Calculations on monoclinic Ni5S5O3 (space group Cm, no. 8) with r2SCAN meta-GGA yield a lattice constant a of 10.33 Å, a lattice constant b of 6.248 Å, a lattice constant c of 5.310 Å, a density of 4.875 g/cm³, a mean distance to the nearest neighbour of 2.020 Å and a β of the conventional cell of 94.30 °.